At the r2SCAN level, Nb3 Pt4 (I4/mmm, no. 139) shows a formation energy from the elements of -0.67 eV/atom. At the HSE06 level, FeCoF6 (R-3) (remark: doubtful: it includes the strain energy of another functional's geometry) shows a formation energy from the elements of -2.48 eV/atom. At the BEEF-vdW level, FePd4In5 (P4/mmm) shows a formation energy from the elements of -0.31 eV/atom. At the PBEsol level, Br2 I2 K2 Te1 (P4_2/mnm, no. 136) shows a formation energy from the elements of -1.14 eV/atom. According to LDA, Al1 Au2 Zr1 (P6_3/mmc, no. 194) has a formation energy from the elements of -0.63 eV/atom. According to rev-vdW-DF2, W2Sn2S5Se3 (P3m1) has a formation energy from the elements of -0.38 eV/atom. According to LAK, Ca1 O5 Pb4 (I4/m, no. 87) (remark: doubtful: it includes the strain energy of another functional's geometry) has a formation energy from the elements of -1.71 eV/atom. At the r2SCAN level, Pd1 Zn8 (I4/mmm, no. 139) shows a formation energy from the elements of -0.14 eV/atom. According to r2SCAN, Al1 O6 Sc1 Zn3 (R3m, no. 160) (remark: doubtful: it includes the strain energy of another functional's geometry) has a formation energy from the elements of -2.54 eV/atom. At the r2SCAN level, Co4 Ni4 Pt1 (I4/mmm, no. 139) shows a formation energy from the elements of -0.06 eV/atom. At the HSE06 level, Ag3Sn2Sb (P4/mmm) (remark: doubtful: it includes the strain energy of another functional's geometry) shows a formation energy from the elements of 0.12 eV/atom. According to WC, Cd4 Sb2 Se1 (I4/mmm, no. 139) has a formation energy from the elements of 0.22 eV/atom.